Computed values

[r2SCAN] YNi2Si (Pnma): magnetization M = 0.00 Bohr magnetons per atom
[PBEsol] aluminum arsenate (Pnma): magnetization M = 0.00 Bohr magnetons per atom